Computed values

| crystal | space group | system | theory | remark | result |
|---|---|---|---|---|---|
| La-substituted wurtzite AlN (16.7% cation-site substitution) | - | (0001) film, biaxial strain ε = +1%, one quasi-random cation arrangement in an Al40La8N48 cell | PBEsol | not checked against measurements | ε_⊥^S (static, E ⊥ c) 12.07; ε_33^S (static) 14.19 |
| gaseous Se(SMe)2 | - | name: bis(methanethiolato)selenium | ωB97M-V without VV10//ωB97X-D3(BJ) | - | total dipole moment 0.92 D |
| a-SiCN:H with 39 at.% H (modeled as Si36N22C28H54) | - | reaction Si-CH3 + HBr → Si-Br + CH4 of one molecule with one Si-CH3 bond, scission of one 1.88 Å bond chosen for its low-lying transition state, with 1 N and 3 C around the attacked silicon and 3 H and 1 Si around the leaving carbon, whose other bonds lie 106°, 112° and 116° from it | PBE0-D3(BJ) on r2SCAN+rVV10 geometries | the glass is a bond-switching model | theoretical supercell bandgap at the Γ point prior to insertion of the molecule 5.46 eV; theoretical zone-centre energy gap of the cell before the neighbouring molecule reacts 5.45 eV; theoretical transition-state band gap at Γ 5.44 eV; theoretical supercell band gap at Γ in the product state 5.42 eV |
| the aqueous cleavage of the Sn-O bond of Sn(OH)3-OIn(OH)2(H2O) (a cluster model of an oxide of In, Ga, Zn or Sn, such as IGZO or ITO) by HF with H3O⁺ | - | 3 further explicit waters, etchant at 1 mol/L, its parts already together, a path on which the metal first binds the new group | LC-ωPBE-D3(BJ)/SMD//B3LYP-D4 | this method missed its lab check; the metal has fewer neighbors than in many solids, so may react far more easily than its film; the metal may hold too few waters; ωB97M-V's barriers on metals are below measured ones; forms with a further bridge, which can be much lower, were left out | largest free energy barrier at 25 °C measured from the reactants or any preceding minimum 55.6 kJ mol⁻¹; common logarithm of the transition-state theory (TST) rate per bond per second with 1 molar pre-associated etchant at 25 °C 3.0 |
| amorphous In-Zn oxide (In:Zn = 1:1) | - | In atom (bonded to 6 O; 3.59 Å from the defect) at an O vacancy holding two H (charge 0; as two H on metals; the missing O was bonded to 2 In and 1 Zn; nearest metals Zn at 1.9 Å, In at 2.0 Å, In at 2.1 Å, In at 3.1 Å and In at 3.4 Å) | r2SCAN | not checked against measurements; a learned potential made the glass; includes a lasting rearrangement of the glass; with the core hole its sign may differ | In 1s XPS binding energy shift (initial-state approximation) referenced to the mean of all In sites in the defect-free film -0.07 eV; initial-state indium 1s core-electron binding energy minus that of the same atom without the defect 0.22 eV |
| an adatom of Cu on free-standing monolayer 1T-HfS2 | - | - | rev-vdW-DF2 | depends on the cell's size; not checked against measurements | uncharged-defect formation energy (μ_Cu from bulk fcc Cu) 1.01 eV |
| rock salt GaN with compensating vacancies on 2.08% of the cation sites and compensating vacancies on 2.08% of the N sites | - | stress-free, Ga47N47 cell | r2SCAN | the same calculation in HSE06 missed its lab check | theoretical band gap (counting any defect levels) 1.11 eV |
| WOBr2 adsorbate on W(110) | - | - | RPBE//rev-vdW-DF2 | the same calculation in rev-vdW-DF2 missed its lab check; some starts fell apart, so it may be short-lived | binding energy to the surface (negative if bound) -3.56 eV; ΔE_form (ref. W(s), HBr(g), H2O(g), H2(g)) -2.60 eV |
| breaking of the Ga-N bond in a cluster model of GaN, Ga(OH)2(H2O)-NHGa(OH)2(H2O), on reaction with H2SO4 in the aqueous phase | - | 3 extra explicit H2O, [preassociated etchant] = 1 M, via initial coordination of the entering group to the metal | ωB97M-V/SMD//B3LYP-D4 | this method missed its lab check; the vibrations don't confirm a saddle; includes the metal's uptake of water; the metal may hold too few waters; forms with a further bridge, which can be much lower, were left out | Gibbs free energy of the first transition state (Ga-O bond formation and H transfer) relative to the separated reactants at 25 °C -32.4 kJ mol⁻¹ |
| Sn substituting on the Al site at the (211) twin interface in the θ phase CuAl2 | - | Al-site substitution at the loosest site, GB area per solute 0.74 nm² | r2SCAN | not checked against measurements | E_seg relative to a substitutional site in bulk CuAl2 (negative if bound) -0.12 eV |
| Ir | #225 | Ir-site Mg impurity at the edge dislocation (b = 1/2⟨110⟩), slip vector 1/2⟨110⟩ on (111), line sense along ⟨112⟩, one defect per 9.4 Å of dislocation length | r2SCAN on PBEsol geometries | this method missed its lab check in other metals | dislocation binding energy E_b (E_b > 0 means attraction) 0.81 eV |
| short-circuited TaC(111)/HfO2(001)/TaC(111) capacitor with a polar Pca2_1 film and Ta-terminated electrodes | - | t_FE = 8 cation layers, B1-TaC strained to the FE lattice, abrupt monodomain model, P vs. cubic fluorite | r2SCAN+rVV10 | the same calculation in HSE06 missed its lab check | electron barrier height for polarization directed away from the interface 1.39 eV; electron barrier Φ_e at the interface with positive bound polarization charge 2.01 eV; hole injection barrier at the electrode from which the polarization points away 3.61 eV; E_F − E_V at the interface that the polarisation points towards 2.99 eV |
| CsCl-type RuAl(110) with an ordered adlayer of one H atom per primitive surface cell | - | primitive surface cell | r2SCAN + Boltzmann transport | this method missed its lab check on pure metals; the layer's order was imposed; the layer has no moiré or disorder to scatter from | diffuse scattering fraction 1 - p (0 for specular scattering) 0.438; excess resistivity × film thickness per surface, thick-film limit, mean over current directions 4.78 μΩ cm nm; (ρ − ρ_bulk)·d per surface of a thick film, current parallel to [001] 0.46 μΩ cm nm; (ρ − ρ_bulk)·d per surface of a thick film, current parallel to [1-10] 9.09 μΩ cm nm |
| gas-phase reaction CoCp(CO) + Si(OH)2(OSiH3)2 → CoH(OSi(OH)(OSiH3)2)Cp(CO) | - | second reactant: a molecular model of a geminal silanol; surface modeled: silica | PW6B95-D3(BJ)//ωB97X-D3(BJ) | not checked against measurements | 298 K reaction enthalpy 17.2 kJ mol⁻¹ |
| OH-terminated wurtzite ZnO(0001) (5.6 bridging OH nm⁻²) | - | band of the bend of OH bonded to three Zn (the higher in wavenumber of 2 such; 4 modes per cell) at the reacting site before the step O-H* + MoO2Cl2 → O-MoO2Cl* + HCl, slab model with a cell area of 1.1 nm² | PBEsol | not checked against measurements; the slab has an unscreened polarization field; rough, from few k-points | in-plane infrared intensity I_x + I_y per cell 180 km/mol |
| FeSi-type RuSi | #198 | interstitial oxygen atom, atoms exchanged with reservoirs of the pure elements | r2SCAN with HSE06 band edges | an unsure finite-size correction; a lower state may be missing; not checked against measurements | energy of defect formation with the Fermi level at the gap centre 0.81 eV; ground-state defect charge for E_F − E_V = E_g/2 0.00 e |